Q: What does r²SCAN give for an H atom (neighbours In at 1.95 Å (which has 5 O), In at 1.99 Å (5 O); nearest O at 2.78 and 2.80 Å) at an O vacancy holding two H (charge +2; as one H on metal and a hydroxyl; the missing O was bonded to 2 In and 2 Zn; nearest metals In at 2.1 Å, In at 2.2 Å, Zn at 2.6 Å, Zn at 3.1 Å and Zn at 3.2 Å) in amorphous multicomponent oxide with In, Ga and Zn cations in a mole ratio of 2:1:3 (remark: such values missed their lab check, which had only other elements; a learned potential made the glass; the sign means little, as η is near 1)?
A: The quadrupole coupling C_Q of ²H is -0.028 MHz and the field-gradient asymmetry η is 0.90.

Q: What does optB88-vdW//rev-vdW-DF2 give for the reaction Rh(CH2CHCH2)(CO)2* → Rh(CH2CHCH2)(CO)* + CO* on Si-terminated MnP-type RhSi(011) (axes b < a < c) precovered with 7.6 CH3 per nm² (1.58 nm² cell) (remark: the same calculation in rev-vdW-DF2 missed its lab check on clean surfaces' barriers; the barrier may be far too high, as the path may not begin at the reactant's lowest pose; the layer rearranges into a higher form than its reference, and a lower one may exist; the search may have missed a lower arrangement of the layer)?
A: The energy of the transition state relative to the gas-phase reactant is 0.22 eV.

Task: estimate the RPBE at r²SCAN's lattice result for a defect pair of Be at an interstitial site and Ga-site In (Be_i–In_Ga) in hexagonal GaN (charge +2, Cs symmetry, local vibrational mode: the 2nd highest of 5).
Answer: harmonic wavenumber 828 cm-1

Task: estimate the optB88-vdW//rev-vdW-DF2 result for SiH4 adsorbed on Si-terminated PtSi(011) (axes b < a < c) precovered with 4.4 PF3 per nm² (1.58 nm² cell) (remark: the same calculation in rev-vdW-DF2 missed its lab check on clean surfaces; the layer rearranges into a lower form than its reference; the search may have missed a lower arrangement of the layer).
Answer: adsorption energy (negative if bound) -0.33 eV and change in adsorption energy from the clean surface (positive if weaker) -0.05 eV

Task: estimate the r²SCAN+rVV10//rev-vdW-DF2 result for the reaction CH3C(CH3)CH3* → CH3C(CH2)CH3* + H* on Si-terminated tetragonal WSi2(112) precovered with 14.5 Si per nm² (1.24 nm² cell) (remark: not checked against measurements; the surface itself rearranges; the layer rearranges into a lower form than its reference; an adsorbed state may be short-lived; the search may have missed a lower arrangement of the layer).
Answer: reaction energy (each species adsorbed separately) -0.54 eV

Q: What does RPBE//r²SCAN+rVV10 give for the ligand transfer F* + Ti(NMe2)4 → NMe2* + TiF(NMe2)3, which hands NMe2 to a top Li atom (originally bonded to 5 F) on (100) surface of LiF (1.18 nm² surface cell) (remark: r2SCAN+rVV10 missed its lab check on barriers; a higher saddle may lie on the way; a lower path may exist; crowded by its periodic images; the saddle may be that of another motion)?
A: The activation barrier (from the adsorbed state) is 2.49 eV, the transition-state energy (relative to the separated reactants) is 3.29 eV and the reverse barrier (from an intermediate) is 0.08 eV.

Q: What does r²SCAN+rVV10 give for one Ar atom in a-MgAl2O4 (static geometry at the minimum-energy site of one simulation cell, centre 2.61 Å from the closest atom of the guest-free glass, closest contact Ar···O = 2.78 Å) (remark: a learned potential made the glass)?
A: The harmonic wavenumber of the guest with the glass held still (highest mode) is 190 cm-1, the harmonic wavenumber of the guest with the glass held still (2nd highest mode) is 150 cm-1 and the harmonic wavenumber of the guest with the glass held still (3rd highest mode) is 140 cm-1.

Q: What does HSE06 give for a defect pair of Ga-site Mg and Ga-site Al (Mg_Ga–Al_Ga) in beta-Ga2O3 (C2/m, no. 12) (charge +1, spin 1, on the Ga site with 6 O at a mean 2.00 Å and the Ga site with 6 O at a mean 2.00 Å, about C1 symmetry, nucleus: Ga with 4 O at 1.80 to 1.93 Å, 3.63 Å from the atom with the most spin) (remark: the isotropic part lacks core polarization)?
A: The isotropic ⁶⁹Ga hyperfine coupling a is -37.6 MHz and the axial ⁶⁹Ga hyperfine coupling b (A∥ = a + 2b) is 1.03 MHz.

Task: estimate the HISS result for Zr-site La (La_Zr) in O4SiZr (I41/amd, no. 141) (μ_tot(q = 0) = 1 μB, μ_tot(q = -1) = 0 μB) (remark: this method missed its lab check).
Answer: transition level above valence band (0/-1) 0.92 eV and transition level below conduction band (0/-1) 6.50 eV

Q: What does r²SCAN give for an O atom (bonded to 2 Ga and 1 Zn; 3.23 Å from the defect) at an O vacancy (charge 0; the missing O was bonded to 1 Ga and 3 Zn; nearest metals Zn at 1.6 Å, Zn at 1.6 Å, Zn at 1.9 Å, Ga at 2.2 Å and Ga at 3.2 Å) in amorphous ternary oxide containing gallium and zinc in a mole ratio of 1 to 1 (remark: such values missed their lab check; a learned potential made the glass)?
A: The quadrupole coupling C_Q of ¹⁷O is 5.35 MHz and the field-gradient asymmetry η is 0.71.

Q: What does LAK on r²SCAN geometries give for an O atom (bonded to 4 In; 3.24 Å from the defect) at an O vacancy holding two H (charge 0; as two H on metals; the missing O was bonded to 3 In and 1 Ga; nearest metals Ga at 1.8 Å, In at 2.3 Å, In at 2.4 Å, In at 2.5 Å and In at 3.6 Å) in amorphous multicomponent oxide with In, Ga and Zn cations in a mole ratio of 10:1:1 (remark: such values missed their lab check; a learned potential made the glass; includes a lasting rearrangement of the glass; the sign means little, as η is near 1)?
A: The quadrupole coupling C_Q of ¹⁷O is -2.52 MHz.

Q: What does RPBE//rev-vdW-DF2 give for the reaction SiH3SiH2* → SiH3* + SiH2* on Ni-terminated δ-Ni2Si(100) (axes b < a < c) precovered with 13.4 Si per nm² (surface cell area 1.05 nm²) (remark: not checked against measurements; the surface itself rearranges)?
A: The reaction energy (each species adsorbed separately) is -0.37 eV.

Q: What does r²SCAN+rVV10 on rescaled r²SCAN geometries give for migration of the O interstitial in Si2Ta (P6222, no. 180) (remark: not checked against measurements; reaching this path from the most stable site may cost more)?
A: The migration barrier for diffusion in three dimensions (without zero-point energy) is 0.70 eV and the migration barrier for diffusion in three dimensions (with zero-point energy from r2SCAN) is 0.69 eV.

Task: estimate the PBEsol (partly with r²SCAN force constants) + T-matrix and Boltzmann transport result for Al-site Ta (Ta_Al) in zincblende AlAs (defect charge +2, carrier-phonon scattering not included) (remark: the same calculation in r2SCAN missed its lab check on dopants that give free carriers; the defect's scattering is probably a little low; from a small supercell, whose images affect the defect strongly).
Answer: lattice thermal conductivity at 300 K (1e17 defects/cm³) 70.0 W/(m K), lattice thermal conductivity at 300 K (1e18 defects/cm³) 65.6 W/(m K), lattice thermal conductivity at 300 K (1e19 defects/cm³) 47.7 W/(m K), lattice thermal conductivity at 300 K (1e20 defects/cm³) 21.0 W/(m K) and lattice thermal conductivity at 300 K (1e21 defects/cm³) 6.84 W/(m K)

Task: estimate the HSE06 result for an O vacancy with 2 N in place of 2 O beside it near the interface of amorphous Al2O3 on amorphous In3GaZn2O8 (0.4 Å into the amorphous In3GaZn2O8 from interface 1) (remark: one site in one model; shallow levels aren't counted; involves a charge at which two N have bonded as N2 or its anion; includes a wider rearrangement of the stack).
Answer: stable charge with the Fermi level at the VBM of amorphous In3GaZn2O8 6 e

Task: estimate the r²SCAN+rVV10 result for the reaction O-H* + O-Si(OH)3* → (O)2Si(OH)2* + H2O (condensation; following O-H* + SiCl4 → O-SiCl3* + HCl and then O-SiCl3* + H2O → O-SiCl2(OH)* + HCl and then O-SiCl2(OH)* + H2O → O-SiCl(OH)2* + HCl and then O-SiCl(OH)2* + H2O → O-Si(OH)3* + HCl; the grafted Si is bonded to one O of the surface) on hydroxylated α-Al2O3(0001) (15.3 bridging OH nm⁻²) (1.37 nm² supercell).
Answer: change in the cell's outward dipole (after the step, with any gaseous product gone, from the surface before the step) 0.75 e Å